Relaxed structures from a DFT study of interstitial H at the 1/2⟨111⟩ edge dislocation in Ta (Im-3m)

They can include metastable forms and reference structures, such as a clean host or a free molecule. Learned potentials proposed many of the starting structures, and made any amorphous part.

The defect in the perfect supercell (HTa216), relaxed in PBEsol with the first 28 atoms held:
217
Lattice="22.7373 0 0 11.3687 20.8855 4.0194 0 0 8.0389" pbc="T T T"
Ta 16.106 6.962 1.34
Ta 18.948 6.962 1.34
Ta 12.316 9.283 2.68
Ta 20.843 9.283 2.68
Ta 26.527 13.924 2.68
Ta 29.369 13.924 2.68
Ta 14.211 6.962 4.019
Ta 17.053 6.962 4.019
Ta 8.527 11.603 4.019
Ta 25.58 11.603 4.019
Ta 28.422 11.603 4.019
Ta 28.422 16.244 4.019
Ta 16.106 4.641 5.359
Ta 13.263 9.283 5.359
Ta 21.79 9.283 5.359
Ta 27.474 13.924 5.359
Ta 15.158 6.962 6.699
Ta 18 6.962 6.699
Ta 6.632 11.603 6.699
Ta 26.527 11.603 6.699
Ta 17.053 4.641 8.039
Ta 11.369 9.283 8.039
Ta 19.895 9.283 8.039
Ta 28.422 13.924 8.039
Ta 7.579 11.603 9.379
Ta 24.632 11.603 9.379
Ta 27.474 11.603 9.379
Ta 27.474 16.244 9.379
Ta 5.689 0.004 0.015
Ta 11.373 0 0
Ta 14.213 0 0
Ta 17.053 -0.001 0
Ta 1.887 2.323 1.338
Ta 4.734 2.33 1.345
Ta 7.592 2.335 1.334
Ta 10.43 2.326 1.339
Ta 13.267 2.322 1.34
Ta 16.107 2.32 1.34
Ta 18.947 2.321 1.339
Ta 21.786 2.324 1.339
Ta 4.737 6.966 1.341
Ta 7.579 6.965 1.34
Ta 13.264 6.963 1.339
Ta 21.79 6.963 1.34
Ta 24.632 6.965 1.34
Ta 3.735 0.021 2.642
Ta 0.931 0.003 2.674
Ta 6.687 0.028 2.652
Ta 9.492 0.005 2.676
Ta 12.32 0 2.68
Ta 15.159 0 2.68
Ta 17.999 0 2.679
Ta 20.838 0 2.679
Ta 3.788 4.645 2.681
Ta 6.632 4.649 2.684
Ta 9.476 4.646 2.681
Ta 12.319 4.643 2.679
Ta 15.16 4.642 2.679
Ta 18 4.642 2.68
Ta 20.84 4.644 2.68
Ta 23.681 4.645 2.679
Ta 6.632 9.284 2.68
Ta 9.474 9.284 2.679
Ta 15.158 9.282 2.68
Ta 18.001 9.281 2.68
Ta 23.685 9.284 2.68
Ta 26.527 9.284 2.68
Ta 9.473 13.923 2.68
Ta 12.315 13.922 2.68
Ta 15.157 13.918 2.68
Ta 18.001 13.919 2.68
Ta 20.844 13.923 2.68
Ta 23.686 13.923 2.679
Ta 2.838 2.327 4.018
Ta 5.689 2.343 4.025
Ta 8.532 2.325 4.018
Ta 11.372 2.323 4.021
Ta 14.213 2.321 4.02
Ta 17.053 2.32 4.019
Ta 19.893 2.321 4.02
Ta 22.733 2.324 4.019
Ta 5.684 6.966 4.021
Ta 8.527 6.965 4.021
Ta 11.369 6.963 4.02
Ta 19.895 6.963 4.02
Ta 22.737 6.963 4.019
Ta 25.579 6.965 4.02
Ta 11.368 11.603 4.02
Ta 14.21 11.602 4.02
Ta 17.053 11.6 4.019
Ta 19.896 11.602 4.019
Ta 22.738 11.603 4.019
Ta 11.367 16.244 4.02
Ta 14.209 16.243 4.017
Ta 17.053 16.241 4.019
Ta 19.897 16.244 4.021
Ta 22.739 16.244 4.02
Ta 25.58 16.244 4.02
Ta 31.263 16.244 4.019
Ta 16.1 18.55 5.347
Ta 1.891 0 5.361
Ta 4.727 0.026 5.423
Ta 7.596 0.007 5.37
Ta 10.425 0 5.363
Ta 13.266 0 5.361
Ta 16.106 0 5.36
Ta 18.947 0 5.359
Ta 21.789 0.001 5.359
Ta 4.738 4.648 5.359
Ta 7.58 4.647 5.36
Ta 10.424 4.643 5.359
Ta 13.265 4.642 5.359
Ta 18.947 4.642 5.36
Ta 21.789 4.643 5.36
Ta 24.631 4.644 5.357
Ta 7.58 9.284 5.36
Ta 10.422 9.283 5.36
Ta 16.106 9.281 5.359
Ta 18.948 9.282 5.359
Ta 24.632 9.284 5.36
Ta 27.474 9.284 5.36
Ta 7.578 13.923 5.359
Ta 10.421 13.923 5.36
Ta 13.263 13.923 5.359
Ta 16.104 13.92 5.36
Ta 18.95 13.919 5.36
Ta 21.792 13.923 5.359
Ta 24.633 13.923 5.359
Ta 10.419 18.563 5.359
Ta 13.26 18.563 5.359
Ta 18.952 18.563 5.355
Ta 21.793 18.563 5.359
Ta 24.633 18.564 5.36
Ta 27.475 18.565 5.36
Ta 30.315 18.565 5.359
Ta 3.785 2.334 6.711
Ta 6.633 2.325 6.703
Ta 9.479 2.323 6.699
Ta 12.32 2.322 6.699
Ta 15.16 2.321 6.699
Ta 17.999 2.321 6.699
Ta 20.84 2.322 6.698
Ta 23.68 2.324 6.698
Ta 3.79 6.965 6.699
Ta 6.632 6.965 6.7
Ta 9.474 6.963 6.699
Ta 12.316 6.963 6.699
Ta 20.842 6.963 6.699
Ta 23.685 6.963 6.699
Ta 9.474 11.603 6.699
Ta 12.316 11.603 6.699
Ta 15.158 11.601 6.699
Ta 18 11.599 6.699
Ta 20.843 11.602 6.699
Ta 23.685 11.603 6.699
Ta 9.472 16.243 6.699
Ta 12.313 16.242 6.699
Ta 15.158 16.239 6.699
Ta 18.005 16.226 6.697
Ta 20.845 16.242 6.699
Ta 23.686 16.244 6.698
Ta 26.527 16.244 6.699
Ta 29.368 16.244 6.699
H 16.575 20.296 7.703
Ta 2.831 0.006 8.031
Ta 8.537 0.003 8.038
Ta 19.893 0 8.037
Ta 22.73 0.002 8.036
Ta 2.84 4.646 8.039
Ta 5.685 4.645 8.043
Ta 8.528 4.645 8.039
Ta 11.372 4.643 8.039
Ta 14.213 4.642 8.039
Ta 19.894 4.643 8.039
Ta 22.736 4.645 8.039
Ta 5.685 9.284 8.039
Ta 8.527 9.283 8.039
Ta 14.211 9.282 8.039
Ta 17.053 9.281 8.039
Ta 22.737 9.283 8.039
Ta 25.579 9.283 8.039
Ta 8.525 13.923 8.039
Ta 11.367 13.922 8.039
Ta 14.209 13.919 8.037
Ta 17.053 13.913 8.039
Ta 19.898 13.919 8.04
Ta 22.74 13.923 8.039
Ta 25.581 13.923 8.039
Ta 11.366 18.561 8.04
Ta 14.197 18.551 8.04
Ta 19.899 18.56 8.042
Ta 22.737 18.563 8.041
Ta 25.58 18.564 8.039
Ta 28.421 18.564 8.039
Ta 31.262 18.564 8.039
Ta 17.07 18.494 8.052
Ta 10.422 6.964 9.378
Ta 10.421 11.603 9.379
Ta 13.262 11.601 9.38
Ta 16.105 11.599 9.378
Ta 18.948 11.6 9.379
Ta 21.791 11.604 9.379
Ta 10.42 16.244 9.38
Ta 13.258 16.242 9.377
Ta 16.104 16.226 9.384
Ta 18.949 16.235 9.379
Ta 21.793 16.242 9.379
Ta 24.633 16.244 9.379
Ta 30.315 16.244 9.379
Ta 12.313 18.562 10.718
Ta 15.156 18.559 10.721
Ta 18.006 18.559 10.721
Ta 20.846 18.563 10.718
Ta 23.687 18.564 10.719
Ta 26.528 18.565 10.718
Ta 29.368 18.565 10.718
Ta 32.209 18.564 10.717
